1. cyclo-CH(Si)CHCHCHCH adsorbed on the Co/Si-terminated CoSi(100) surface: rev-vdW-DF2 Bader charge on the adsorbate (net) -0.49 e, work function change upon adsorption at one adsorbate per 1.17 nm² -0.53 eV, top harmonic vibrational frequency of the adsorbed species 3092 cm-1
2. the reaction NHNH* → NHN* + H* on Mo/N-terminated β-Mo2N(001): RPBE//rev-vdW-DF2 ETS − EIS, with the adsorbed reactant as initial state 1.11 eV, apparent activation barrier, referenced to the gas-phase reactant -1.43 eV
3. a shorted capacitor of tetragonal (P4mm) BaTiO3 (001) between RuO2-ended SrRuO3(001) electrodes, 17 cation planes thick, ending in BaO, at -1% biaxial strain, cubic perovskite SrRuO3 strained to fit the film, abrupt single-domain model, at the interface that the polarization points away from: r2SCAN+rVV10 (remark: not checked against measurements) interplanar distance from the film's interfacial cation layer to the nearest electrode plane 2.10 Å, corrugation of the electrode plane nearest the film 0.09 Å, area-normalized Bader charge of the adjacent half-electrode -1.00 e/nm², average Bader charge of the film's outermost O atoms -1.18 e, max. height of film O above the film's terminating cation layer 0.06 Å
4. clean (110) surface of RuAl, Ta atom (in Cl4Ta; bonded to 4 Cl, and to 2 Ru and 2 Al of the surface) of reacted TaCl5 (split into Cl4Ta (on Al and Ru) and Cl (on Al and Ru)), at a coverage of 1.00/nm²: RPBE ΔSCF on r2SCAN+rVV10 geometries (remark: its lab check passed, but had no case like this; its calibration, in a metal, may not carry over; other products may be lower; less sure for a transition metal in a compound) EB(Ta 4f7/2) (EF = 0, calibrated to one experimental line) 24.06 eV